Calculated properties

At the r2SCAN meta-GGA level, a Si dangling bond (backed by three Si, a centre of the Pb family) with added H near the interface of SiO2 on (110) silicon (0.8 Å into the Si from interface 2) (remark: one site in one model; this method missed its lab check) shows a relaxed Si-H bond length, charge 0 of 1.480 Å, a harmonic-approximation Si-H stretch wavenumber ν̃ at q = 0 of 2246 cm^-1, an anharmonic Si–H stretching frequency, charge state 0 of 2183 cm^-1, a harmonic Si-D stretching-mode wavenumber in the 0 charge state of 1616 cm^-1 and an anharmonic Si-D stretch wavenumber at charge state 0 of 1583 cm^-1.

According to r2SCAN meta-GGA, the complex of H with a Si dangling bond (three Si neighbors) in the vicinity of the Si(001)/HfO2 interface (0.7 Å into the Si from interface 2, the lower (001) face of Si against HfO2) (remark: one site in one model; this method missed its lab check) has a relaxed Si-H bond length, charge 0 of 1.533 Å, a harmonic-approximation Si-H stretch wavenumber ν̃ at q = 0 of 1931 cm^-1, an anharmonic Si–H stretching frequency, charge state 0 of 1857 cm^-1, a harmonic Si-D stretching-mode wavenumber in the 0 charge state of 1389 cm^-1 and an anharmonic Si-D stretch wavenumber at charge state 0 of 1350 cm^-1.

At the r2SCAN meta-GGA level, a Si dangling bond (backed by two Si and one O) with added H near the interface of HfO2/nitrided SiO2 on Si(001) (0.4 Å into the Si from interface 1, the upper (001) face of Si against SiO2) (remark: one site in one model; this method missed its lab check) shows a relaxed Si-H bond length, charge 0 of 1.480 Å, a harmonic-approximation Si-H stretch wavenumber ν̃ at q = 0 of 2232 cm^-1, an anharmonic Si–H stretching frequency, charge state 0 of 2169 cm^-1, a harmonic Si-D stretching-mode wavenumber in the 0 charge state of 1606 cm^-1 and an anharmonic Si-D stretch wavenumber at charge state 0 of 1573 cm^-1.